DFT results

compound  symmetry  system  functional  remark  result
chlorinated alpha-Al₂O₃ (0001) with 5.1 terminal Cl per nm² plus 5.1 bridging OH per nm²  -  C atom (in C6H18N3Zr; bonded to 3 H and N; one of 6 alike) of the adsorbed product of the step O-H* + Zr(NMe2)4 → O-Zr(NMe2)3* + HNMe2, areal coverage of 0.73 per square nanometer  PBEsol ΔSCF on r2SCAN+rVV10 geometries  its lab check passed, but had no case like this; the product may have lower forms  C 1s binding energy (referenced to the vacuum level of the adsorbate-free surface, calibrated to one measured line) 292.29 eV
InN:S (P63mc, [S] = 2.0×10²¹ cm⁻³, 6.25% of N sites)  -  periodic dopants in the neutral charge state, lattice vectors of the r2SCAN-relaxed undoped host, spin-orbit effects omitted  HSE06 on r2SCAN geometries  this method missed its lab check  theoretical band gap change of the undoped host at the same electron concentration in a jellium background -0.182 eV; optical bandgap increase of the undoped host with as many excess electrons in a homogeneous neutralizing background 2.281 eV; electron optical effective mass (undoped host, same electron concentration, jellium background) 0.514 m_e; unscreened ħω_p (undoped host, same electron count, jellium background) 2.32 eV
bixbyite In₂O₃  No. 206  substitutional Sn on the In site neighboring the O self-interstitial (Sn_In–Oᵢ), charge 0, spin 1/2, on the In site with 6 O at a mean 2.19 Å, about C1 symmetry, nucleus: In with 6 O at 2.13 to 2.31 Å, 3.17 Å from the atom with the most spin  HSE06 hybrid DFT  this charge is never the stable one; the isotropic part lacks core polarization  principal ¹¹⁵In hyperfine coupling constant of smallest magnitude -53.1 MHz; ¹¹⁵In A-tensor principal component (middle in magnitude) -53.8 MHz; ¹¹⁵In HFC tensor principal value of greatest magnitude -57.1 MHz
the aqueous conversion of [Ge(C2H5NO2)(OH)(H2O)]⁺ (trigonal pyramidal, singlet, ligand bound by 1 carboxyl O, protonated at amine N) to [Ge(C2H4NO2)(H2O)2]⁺ (seesaw, singlet, ligand bound by 1 amine N and 1 carboxyl O)  -  balanced by liquid water; ligand, in any protonation state: glycinate  LC-ωPBE-D3(BJ)/SMD//B3LYP-D4 with no outer waters  not checked against measurements  ΔG⦵ at 25 °C 6.7 kJ mol⁻¹
hydroxylated m-HfO₂(001) at a bridging OH coverage of 7.6 nm⁻²  -  Cl atom (in AlCl2; bonded to Al) of reacted AlCl3 (split into AlCl2 (on Hf and O) and Cl (on Hf)), areal coverage of 0.95 per square nanometer  HSE06 ΔSCF on r2SCAN+rVV10 geometries  its lab check passed, but had no case like this; other products may be lower  Cl 2p3/2 binding energy (referenced to the vacuum level of the adsorbate-free surface, calibrated to one measured line) 203.52 eV
Sb adatom on Pd(100)  -  -  DFT (PBEsol)  -  ΔEex (exchange with a surface atom) 0.547 eV
amorphous Ga2O3  -  O atom (bonded to 3 Ga; 2.55 Å from the defect) at interstitial H (charge +1; as a hydroxyl; nearest metals Ga at 2.4 Å, Ga at 2.7 Å, Ga at 3.1 Å, Ga at 3.3 Å and Ga at 3.3 Å)  LAK on r2SCAN geometries  such values missed their lab check; a learned potential made the glass  C_Q(¹⁷O) 3.49 MHz
α-Ga2O3 (R-3c) with Ce on 3.12% of the Ga sites (1.3×10²¹ cm⁻³)  -  periodic array of neutral dopants, at the undoped r2SCAN lattice, no spin-orbit coupling  TASK on r2SCAN geometries  not checked against measurements; dopant states pin the Fermi level, so the carrier count is an estimate  mean energy of the second-lowest majority-spin Ce f level in the conduction band (above the valence band edge) 6.18 eV; bottom of the second-lowest majority-spin Ce f level in the conduction band (above the valence band edge) 6.01 eV; top of the second-lowest majority-spin Ce f level in the conduction band (above the valence band edge) 6.33 eV; filling of the second-lowest majority-spin Ce f level in the conduction band 0.0 %; share on Ce of the second-lowest majority-spin Ce f level in the conduction band 95 %